Calculations on a nitrogen atom occupying an oxygen lattice site (N_{O}) in Sr₅Ga₆O₁₄ (P2₁/c) with the study of a defect (r2SCAN, along one configuration coordinate) yield a defect's Huang-Rhys factor of 23.8 and a room-temperature width of the acceptor's emission band of 0.63 eV.

With the study of a defect (r2SCAN, along one configuration coordinate), we obtain for P on S's site in Cu4TiS4 (I-42m) a defect's Huang-Rhys factor of 23.4 and a room-temperature width of the acceptor's emission band of 0.32 eV.

With the study of a defect (r2SCAN, along one configuration coordinate), we obtain for a nickel atom occupying a copper lattice site (Ni_{Cu}) in Li₃CuS₂ (P4₂/mcm) a defect's Huang-Rhys factor of 15.9 and a room-temperature width of the acceptor's emission band of 0.42 eV.

With the study of a defect (r2SCAN+rVV10, along one configuration coordinate), we obtain for S on Cl's site in CuGaCOCl4 (P-1) a defect's Huang-Rhys factor of 10.9.